Compound, Symmetry, System, experiment, Functional, Remark, Result
Be, P63/mmc, -2.4% uniaxial strain along [0001], "unstrained Be (P63/mmc): resistivity = 3.58 μΩ cm (single crystal, along c, at normal temperature), electron–phonon coupling constant = 0.23 (by McMillan's formula)", PBEsol, -, "ρc (phonon-limited, 300 K) 3.824 μΩ cm; dimensionless electron–phonon coupling λel-ph 0.176; mean free path le of conduction electrons at room temperature 59.49 nm"
Nb₂MoCN₂, P6̄m2, -, -, PBEsol, doubtful, "ρc (phonon-limited, 300 K) 137.5 μΩ cm"
MgAlSi, P4/nmm, in the NaAlSi lattice, -, PBEsol, -, "ρc (phonon-limited, 300 K) 33.74 μΩ cm"
TiNb₂N₃, P6̄m2, -, -, PBEsol, doubtful, "ρc (phonon-limited, 300 K) 121.9 μΩ cm"